First-principles data

Calculations on Re on the Al site (Re$_{\mathrm{Al}}$) in cubic ordered Ga$_{0.75}$Al$_{0.25}$P (space group #215) (chemically ordered alloy) with DFT (r2SCAN) (remark: the spin is unsure) yield a local moment on the Re atom (charge -1, in its PAW sphere) of 0.40 μB. With DFT (r2SCAN), we obtain for Re on the Zn site (Re$_{\mathrm{Zn}}$) in cubic ordered Mg$_{0.125}$Zn$_{0.875}$Se (space group #216) (ordered alloy, Wyckoff position 4b, coordinated by 4 Se at an average distance of 2.47 Å) (remark: the spin is unsure) a local moment on the Re atom (charge 0, in its PAW sphere) of 3.73 μB. Calculations on Re on Y's site in YAG (Y3Al5O12) (space group Ia-3d) with DFT (r2SCAN) (remark: the spin is unsure) yield a local moment on the Re atom (charge +2, in its PAW sphere) of 1.69 μB, a local moment on the Re atom (charge -1, in its PAW sphere) of 2.61 μB and a local moment on the Re atom (charge -2, in its PAW sphere) of 1.81 μB.